DFT results

Formula; Symmetry; Case; Theory; Remark; Result; experiment
wurtzite LiCl; -; -; r2SCAN+rVV10; -; calculated band gap 6.6 eV; LiCl (phase not stated): band gap = 9.4 eV (minimum gap)
Bi2SiO5; Cmc2_1; -; r2SCAN+rVV10; -; volume 14 Å³/atom; -
MnFeGa(013) surface; Pnma; -; r2SCAN; -; surface energy 1.8 J/m2; -
Rb3CoI5; Pnma; -; r2SCAN+U+rVV10; -; volume 42 Å³/atom; -
ZnAsP; I2_12_12_1; -; r2SCANh; -; formation energy -0.2 eV/atom; -
Ti3WC4; I4/mmm; -; r2SCAN; -; volume 10 Å³/atom; -
Pb2HfTiO6; I4mm; -; HSE06; -; calculated least direct gap 3.87 eV; -
RbSrBr3; Cmcm; -; r2SCAN; -; magnetic moment 0.0 μB/atom; -
TmNiSn(101) surface; Pnma; no spin; r2SCAN; -; surface energy 1.2 J/m2; -
monoclinic Ba2BiTaO6; -; light: sun, lifetime: 1, gap: HSE06, bands: semilocal, hole mobility: 0.98; a device simulation on DFT inputs; with an input set by hand; mobility of holes in the cell 1.0 cm²/(V s); -
Mn3(SeO3)4; P-1; -; r2SCAN+U+rVV10; the magnetic order is undecided; "largest atomic moment 4.17 μB; magnetisation 0.57 T; lead of parallel spins over the best other order 0.0 meV per magnetic atom"; -
hexagonal MnPtGa; P6_3/mmc; -; r2SCAN; -; "gain of a non-collinear order over the lowest collinear one 4.0 meV per magnetic atom; gain of a non-collinear order with the crystal held 0.0 meV per magnetic atom; gain of a non-coplanar order over the lowest flat or collinear one 0.0 meV per magnetic atom; gain of the lowest order found, collinear or not, over the try's own 4.0 meV per magnetic atom; angle between the nearest spins that lie on no one line 51 °; net moment per magnetic atom with spins free to turn 3.65 μB"; -
Mn2FeAl(100) surface; Imm2; -; r2SCAN; -; surface energy 1.9 J/m2; -
MoRhP; Pnma; compare: mixture; LDA against the same mixture relaxed again; -; energy in LDA above the mixture of its competing phases -22 meV per atom; -
BiScO3; R3c; (11-23) surface; r2SCAN; -; surface energy 1.1 J/m2; -
CuSe2; Pa-3; -; r2SCAN; -; "shear modulus 29 GPa; Young's modulus 77 GPa"; -
Ba2CuOsO6; I4/mmm; -; r2SCAN; the magnetic order is undecided; "largest atomic moment 0.79 μB; magnetisation 0.23 T; size of the spin polarisation at Fermi level 70 %; lead of parallel spins over the best other order 5 meV per magnetic atom"; -
CsNbB2O6; Pmn2_1; -; HSE06; -; magnetic moment 0.0 μB/atom; -
CoRu7; P-6m2; -; r2SCAN; -; magnetic moment 0.0 μB/atom; -
CaB2C6; P6/mmm; -; HSE06; -; volume 11 Å³/atom; -
Ti5Ga4(0001) surface; P6_3/mcm; -; r2SCAN; -; work function 3.9 eV; -
Ti6AuGa5(001) surface; Immm; -; r2SCAN; -; surface energy 1.6 J/m2; -
LaPS3; Pna2_1; -; HSE06; -; calculated least direct gap 2.42 eV; -
RbScO2; P63/mmc; -; HSE06; -; calculated least direct gap 5.56 eV; -
Li6RhIn; Amm2; -; the RPA on the volume (on r2SCAN's orbitals); -; volume by the RPA 15.99 Å³ per atom; -
Rb2KMg3H9; R-3m; -; r2SCAN; -; mass that the first step gives off as H2 0.69 %; -
BI3; P63/m; -; rev-vdW-DF2; -; formation energy 0.0 eV/atom; formation enthalpy = -37 kJ/mol
CaH2(111) surface; Fm-3m; -; r2SCAN; -; surface energy 0.4 J/m2; -
ErNiRu; Imma; -; r2SCAN; 4f moments left out; magnetic moment 0.0 μB/atom; -
Mn6Co5Ge; Cmmm; -; r2SCAN; -; bulk modulus 108 GPa; -
MgCdSeS; P3m1; -; HSE06; -; "calculated least direct gap 2.42 eV; calculated band gap with spin-orbit coupling 2.29 eV"; -
Sb2TeBr; R-3m; -; r2SCAN+rVV10; -; volume 33 Å³/atom; -